Calculations on CsF₄P in C2, no. 5 with PET-MAD-S 1.6 (machine-learned potential) yield a ΔHf of -2.68 eV atom⁻¹.
Calculations on PdTl2F6 in P-3m1 with BEEF-vdW yield a lowest ω_opt(Γ) (< 0 if imaginary) of 27.04 cm⁻¹.
Calculations on FH₃Si in P2₁/c, no. 14 (+0.75% shear strain between [001] and [010]) with HSE06+BSE yield an Eb^exc of the direct-exciton ground state of 2.458 eV, an excitation energy of the lowest-lying bright excitonic state of 5.294 eV and a RI at 589 nm (incl. excitons) of 1.596.
Calculations on Au₂MnS₃SiTe in Cm, no. 8 with HSE06 yield a maximum site-projected spin moment of 4.423 Bohr magnetons.